{"formula": "polar orthorhombic (Pca21) Hf0.5Zr0.5O2 with La on 6.25% of the cation sites, Ga on 6.25% of the cation sites and compensating vacancies on 3.12% of the O sites", "case": "stress-free, one quasi-random Hf14Zr14La2Ga2O62 cell", "xc": "r2SCAN", "remark": "not checked against measurements", "calculated band gap (counting any defect levels) [eV]": 3.95}
{"formula": "polar o-Hf0.5Zr0.5O2 with 3.12% of the cations replaced by Mg and 1.56% of the O sites left vacant as compensation", "case": "lattice-matched to the polar phase's (001) plane under 0% biaxial strain, own minimum-energy orientation, cation disorder from a single Zr16Hf15MgO63 SQS", "xc": "HSE06 on r2SCAN+rVV10 geometries", "remark": "not checked against measurements", "calculated band gap (counting any defect levels) [eV]": 5.26}
{"formula": "sphalerite-structure Al0.67Sc0.33N:(Mg,Ti) with 2.08 at.% Mg and 2.08 at.% Ti relative to all cations", "case": "σ = 0, single SQS configuration, Al30Sc16TiMgN48", "xc": "PBEsol", "remark": "the same calculation in HSE06 missed its lab check", "calculated band gap (counting any defect levels) [eV]": 2.54}
{"formula": "few-layer WS2 (5 layers, AbA BaB AcA BaB AbA stacking order)", "case": "bottom-up stacking notation, uppercase anions", "xc": "LDA", "remark": "not checked against measurements", "calculated band gap [eV]": 0.94}